{"compound": "AgCu2Hf3", "space_group": "Cmm2", "method": "r2SCAN+rVV10+SOC", "remark": "doubtful: it includes the strain energy of another functional's geometry", "mixing energy relative to HfCu and HfAg in the P4/nmm structure [meV atom⁻¹]": 21.23}
{"compound": "LiZrPtGa", "space_group": "F-43m", "method": "PET-MAD-S 1.6 (machine-learned potential)", "isotropic shear modulus μ (Hill approximation) [GPa]": 43.37, "Young's modulus (Voigt–Reuss–Hill average) [GPa]": 117.2, "C11 [GPa]": 157.0, "C12 [GPa]": 119.0, "C44 [GPa]": 74.52, "Poisson's ratio (Voigt–Reuss–Hill average)": 0.352}